Simulation summary

At the r2SCAN level, Au1 Fe1 Ni1 in Imm2, No. 44 shows a size of the spin moment per iron atom with spin-orbit interaction included of 3.24 μ_B, a size of the spin moment per nickel atom with spin-orbit interaction included of 0.74 μ_B and a total spin mag. moment incl. SO coupling of 3.90 μB per formula unit. According to r2SCAN, Mg1 Sn1 Y2 in P4/mmm, No. 123 has a size of the spin moment per yttrium atom with spin-orbit interaction included of 0.27 μ_B. According to r2SCAN, CrPt2Cu in P4/mmm has a size of the spin moment per chromium atom with spin-orbit interaction included of 3.16 μ_B and a total spin mag. moment incl. SO coupling of 3.29 μB per formula unit. According to r2SCAN+rVV10, Bi2 Pu1 Rb3 Te6 in C2/m, No. 12 has a size of the spin moment per plutonium atom with spin-orbit interaction included of 4.79 μ_B.